First-principles data

crystal & symmetry & case & method & remark & p contribution to the site's PAW-sphere spin magnetisation [electrons] \\
\hline
bixbyite diindium trioxide & - & Rh on the In site (RhIn), charge +1, spin 1/2, on the In site with 6 O at a mean 2.18 Å, about Ci symmetry, nucleus: O with 4 In at 2.11 to 2.24 Å, 4.06 Å from the atom with the most spin, mean of 2 alike & HSE06 hybrid DFT & - & 0.011 \\
α-quartz germanium(IV) oxide & - & Si on the Ge site next to F on the O site (SiGe–FO), charge 0, spin 1/2, about C1 symmetry, nucleus: O with 2 Ge at 1.73 to 1.78 Å, 1.78 Å from the atom with the most spin & HSE06 hybrid DFT & this charge is never the stable one & 0.069 \\
sapphire (aluminum(III) oxide) & - & Zn on the Al site next to Ge on the Al site (ZnAl–GeAl), charge -1, spin 1/2, about C3 symmetry, nucleus: O with 2 Al at 1.83 Å, 1 Ge at 1.99 Å and 1 Zn at 2.22 Å, 1.99 Å from the atom with the most spin, mean of 3 alike & HSE06 hybrid DFT & this charge is never the stable one & 0.045 \\
monoclinic hafnium(IV) oxide & P21/c & Sn on the Hf site next to Lu on the Hf site (SnHf–LuHf), charge +1, spin 1, about C1 symmetry, nucleus: O with 1 Sn at 2.01 Å, 1 Hf at 2.10 Å, 1 O at 2.26 Å and 1 Lu at 2.38 Å, 2.98 Å from the atom with the most spin & HSE06 hybrid DFT & - & 0.305 \\
monoclinic ZrO2 & P21/c & Al on Zr's site next to La on Zr's site, charge -1, spin 1/2, about C1 symmetry, nucleus: O with 3 Zr at 2.05 to 2.14 Å, 4.8 Å from the atom with the most spin & HSE06 hybrid DFT & this charge is never the stable one & 0.014 \\
zircon-type hafnium(IV) silicate & - & H interstitial next to Al on the Si site (H_i–Al_Si), charge -1, spin 1/2, about C1 symmetry, nucleus: O with 1 Al at 1.74 Å and 2 Hf at 2.04 to 2.15 Å, 2.13 Å from the atom with the most spin & HSE06 hybrid DFT & this charge is never the stable one & 0.045 \\
beta-trisilicon tetranitride & - & Mg on the Si site next to Hf on the Si site (MgSi–HfSi), charge -1, spin 1/2, about Cs symmetry, nucleus: N with 3 Si at 1.75 to 1.77 Å, 2.86 Å from the atom with the most spin, mean of 2 alike & HSE06 hybrid DFT & - & 0.058 \\
HfZrO4 & Pc & Sc on Hf's site next to interstitial H, polar orthorhombic phase, Hf and Zr in alternate (001) planes, charge -1, spin 1/2, about C1 symmetry, nucleus: O with 1 H at 1.00 Å, 1 Sc at 2.16 Å, 1 Zr at 2.24 Å and 1 Hf at 2.28 Å, 3.42 Å from the atom with the most spin & HSE06 hybrid DFT & this charge is never the stable one & 0.044 \\
wurtzite aluminium nitride & - & Zn on the Al site next to Y on the Al site (ZnAl–YAl), charge 0, spin 1/2, about Cs symmetry, nucleus: N with 3 Al at 1.85 to 1.87 Å and 1 Zn at 1.97 Å, 3.08 Å from the atom with the most spin, mean of 2 alike & HSE06 hybrid DFT & - & 0.049 \\
cubic yttrium sesquioxide & - & Ge on the Y site next to Ca on the Y site (GeY–CaY), charge +2, spin 1, on the Y site with 6 O at a mean 2.28 Å and the Y site with 6 O at a mean 2.28 Å, about C1 symmetry, nucleus: O with 4 Y at 2.20 to 2.36 Å, 2.76 Å from the atom with the most spin & HSE06 hybrid DFT & - & 0.059 \\
wurtzite GaN & P63mc & Be on Ga's site next to a vacancy of N, charge +1, spin 1/2, about C3v symmetry, nucleus: N with 1 Be at 1.71 Å and 3 Ga at 1.94 to 1.97 Å, 3.3 Å from the atom with the most spin, mean of 3 alike & HSE06 hybrid DFT & this charge is never the stable one & 0.004 \\
hexagonal La2O3 & P-3m1 & vanadium (V, which isn't a vacancy) on La's site, charge 0, spin 1, about C3v symmetry, nucleus: O with 1 V at 1.91 Å and 3 La at 2.51 to 2.57 Å, 1.91 Å from the atom with the most spin, mean of 3 alike & HSE06 hybrid DFT & - & -0.004 \\
MgO & Fm-3m & Li on Mg's site next to interstitial H, charge -1, spin 1/2, about C3v symmetry, nucleus: O with 1 H at 1.90 Å and 5 Mg at 1.98 to 2.14 Å, 1.9 Å from the atom with the most spin, mean of 3 alike & HSE06 hybrid DFT & this charge is never the stable one & 0.105 \\
β-gallium sesquioxide & - & vacancy on the Ga sublattice next to Hf on the Ga site (VGa–HfGa), charge -1, spin 1/2, on the Ga site with 4 O at a mean 1.84 Å and the Ga site with 4 O at a mean 1.84 Å, about Cs symmetry, nucleus: O with 2 Ga at 1.98 to 1.99 Å, with the most spin & HSE06 hybrid DFT & this charge is never the stable one & 0.734 \\
rutile tin(IV) oxide & - & Sb on the Sn site next to N on the O site (SbSn–NO), charge +1, spin 1/2, about Cs symmetry, nucleus: O with 1 Sb at 2.00 Å and 2 Sn at 2.12 Å, 2.85 Å from the atom with the most spin, mean of 2 alike & HSE06 hybrid DFT & - & 0.013 \\
α-quartz silicon(IV) oxide & P3221 & K interstitial next to Ge on the Si site (K_i–Ge_Si), charge 0, spin 1/2, about C1 symmetry, nucleus: O with 1 Si at 1.59 Å and 1 Ge at 1.84 Å, 1.84 Å from the atom with the most spin & HSE06 hybrid DFT & this charge is never the stable one & 0.133 \\